When Fe (Im-3m, no. 229) (sheared along [-1-11] on (123), cell otherwise free to relax) is calculated with DFT-PBEsol, the minimum Fe–Fe distance at maximum stress among atoms that are neighbors in the unstrained crystal is 2.38 Å and the longest Fe–Fe bond length at peak stress (bonds as defined in the unstrained crystal) is 3.10 Å.